Simulation summary

[HSE06] α-quartz SiO2 (P3221), Zr on Si's site next to interstitial Na, charge 0, spin 1/2, about C1 symmetry, nucleus: Si with 4 O at 1.58 to 1.63 Å, 3.32 Å from the atom with the most spin (remark: this charge is never the stable one): N↑ − N↓ in the atom's Voronoi cell = 0.001 electrons, PAW-sphere s spin population of the atom = 0.001 electrons, net p-electron spin within the atom's projector augmented-wave sphere = 0.001 electrons
[PBEsol on HSE06 geometries] rutile tin dioxide, sulfur incorporated on the oxygen sublattice (SO), charge +1, spin 1/2, about C2v symmetry, nucleus: Sn with 5 O at 1.96 to 2.10 Å and 1 S at 2.40 Å, 2.4 Å from the atom with the most spin, mean of 2 alike (remark: this charge is never the stable one): N↑ − N↓ in the atom's Voronoi cell = -0.003 electrons
[HSE06] cubic indium oxide, cobalt incorporated on the indium sublattice (CoIn), charge -1, spin 3/2, on the In site with 6 O at a mean 2.19 Å, about C2 symmetry, nucleus: Co with 6 O at 2.09 to 2.24 Å, part of the defect and with the most spin: N↑ − N↓ in the atom's Voronoi cell = 2.773 electrons, PAW-sphere s spin population of the atom = 0.009 electrons, net p-electron spin within the atom's projector augmented-wave sphere = 0.012 electrons, atomic d spin population ρd (PAW sphere) = 2.731 electrons
[HSE06] α-Al2O3 (R-3c), interstitial Co, charge +1, spin 1, about S6 symmetry, nucleus: Al with 6 O at 1.84 to 1.97 Å, 3.68 Å from the atom with the most spin, mean of 6 alike: N↑ − N↓ in the atom's Voronoi cell = 0.002 electrons, net p-electron spin within the atom's projector augmented-wave sphere = 0.001 electrons
[HSE06] m-hafnium oxide, tungsten-sulfur pair (WHf–SO), charge -1, spin 3/2, on the O site with 3 Hf at a mean 2.08 Å, about C1 symmetry, nucleus: Hf with 6 O at 2.09 to 2.21 Å and 1 S at 2.40 Å, 4.39 Å from the atom with the most spin: N↑ − N↓ in the atom's Voronoi cell = 0.025 electrons, PAW-sphere s spin population of the atom = 0.001 electrons, net p-electron spin within the atom's projector augmented-wave sphere = 0.001 electrons, atomic d spin population ρd (PAW sphere) = 0.018 electrons
[HSE06] cubic Y2O3 (Ia-3), Ge on Y's site next to a vacancy of O, charge -2, spin 1/2, on the Y site with 6 O at a mean 2.28 Å, about C1 symmetry, nucleus: Y with 5 O at 2.23 to 2.29 Å, 3.24 Å from the atom with the most spin: N↑ − N↓ in the atom's Voronoi cell = 0.034 electrons, PAW-sphere s spin population of the atom = 0.002 electrons, net p-electron spin within the atom's projector augmented-wave sphere = 0.009 electrons, atomic d spin population ρd (PAW sphere) = 0.014 electrons, f-electron spin density integrated over the atomic PAW sphere = 0.002 electrons
[r2SCAN on HSE06 geometries] hexagonal lanthanum oxide, yttrium-hafnium pair (YLa–HfLa), charge 0, spin 1/2, about C1 symmetry, nucleus: Hf with 6 O at 2.10 to 2.16 Å, part of the defect, 3.78 Å from the atom with the most spin: N↑ − N↓ in the atom's Voronoi cell = 0.003 electrons
[PBEsol on HSE06 geometries] zinc-blende gallium arsenide (F4̄3m, #216), vacancy-sulfur pair (VGa–SAs), charge -1, spin 1/2, about Cs symmetry, nucleus: As with 4 Ga at 2.45 to 2.47 Å, 4.17 Å from the atom with the most spin, mean of 2 alike: N↑ − N↓ in the atom's Voronoi cell = 0.021 electrons
[PBEsol on HSE06 geometries] monoclinic ZrO2 (P21/c), vanadium (V, which isn't a vacancy) on Zr's site, charge -1, spin 1, about C1 symmetry, nucleus: V with 7 O at 2.02 to 2.33 Å, part of the defect and with the most spin: N↑ − N↓ in the atom's Voronoi cell = 1.822 electrons
[HSE06] 4H-silicon carbide, pair made of a fluorine interstitial defect and vanadium incorporated on the silicon sublattice, 4H polytype, charge -1, spin 1/2, on the hexagonal site of Si, about Cs symmetry, nucleus: F with 2 Si at 1.87 to 1.88 Å and 1 V at 1.89 Å, part of the defect, 1.89 Å from the atom with the most spin (remark: a mean over unlike nuclei or directions): N↑ − N↓ in the atom's Voronoi cell = 0.011 electrons, net p-electron spin within the atom's projector augmented-wave sphere = -0.004 electrons
[PBEsol on HSE06 geometries] HfZrO4 (Pc), Al on Zr's site next to F on O's site, polar orthorhombic phase, Hf and Zr in alternate (001) planes, charge -1, spin 1/2, on the O site with 1 Hf and 2 Zr at a mean 2.11 Å, about C1 symmetry, nucleus: F with 1 Al at 1.93 Å, 1 Hf at 2.42 Å and 1 Zr at 2.47 Å, part of the defect, 2.47 Å from the atom with the most spin: N↑ − N↓ in the atom's Voronoi cell = 0.046 electrons
[r2SCAN on HSE06 geometries] anatase (titanium dioxide), magnesium-fluorine pair (MgTi–FO), charge 0, spin 1/2, about C2v symmetry, nucleus: F with 1 Mg at 2.08 Å and 2 Ti at 2.08 Å, part of the defect, 4.25 Å from the atom with the most spin (remark: this charge is never the stable one): N↑ − N↓ in the atom's Voronoi cell = 0.000 electrons
[HSE06] zircon-type hafnium silicate, titanium-fluorine pair (TiHf–FO), charge 0, spin 1/2, about Cs symmetry, nucleus: Si with 4 O at 1.62 to 1.63 Å, 3.45 Å from the atom with the most spin: N↑ − N↓ in the atom's Voronoi cell = 0.001 electrons, PAW-sphere s spin population of the atom = 0.001 electrons, net p-electron spin within the atom's projector augmented-wave sphere = 0.001 electrons
[PBEsol on HSE06 geometries] disilicon dinitride oxide (Si₂N₂O) (Cmc2₁, #36), nitrogen-nitrogen pair (NO–NO), charge +1, spin 1/2, about Cs symmetry, nucleus: Si with 4 N at 1.69 to 1.84 Å, 2.7 Å from the atom with the most spin, mean of 2 alike: N↑ − N↓ in the atom's Voronoi cell = 0.011 electrons
[r2SCAN on HSE06 geometries] diamond (carbon), gold at a substitutional site (AuC), charge +1, spin 1, about C3v symmetry, nucleus: C with 4 C at 1.52 to 1.55 Å, 3.89 Å from the atom with the most spin, mean of 3 alike: N↑ − N↓ in the atom's Voronoi cell = 0.022 electrons
[HSE06] tetragonal germanium dioxide, nitrogen-nitrogen pair (NO–NO), charge +1, spin 1/2, about C1 symmetry, nucleus: Ge with 5 O at 1.84 to 1.93 Å and 1 N at 1.93 Å, 1.93 Å from the atom with the most spin (remark: this charge is never the stable one): N↑ − N↓ in the atom's Voronoi cell = -0.005 electrons, PAW-sphere s spin population of the atom = -0.005 electrons, net p-electron spin within the atom's projector augmented-wave sphere = -0.007 electrons, atomic d spin population ρd (PAW sphere) = 0.001 electrons